Computed values

formula & case & method & remark & transition level above valence band of β-Ga2O3 (+2/0) [eV] \\
\hline
N on O's site with added H near the interface of amorphous SiO2 on β-Ga2O3(-201) & 3.1 Å into the β-Ga2O3 from interface 1 & HISS & one site in one model; the passivant doesn't stay bonded at the defect; the same calculation in HSE06 missed its lab check & 1.68 \\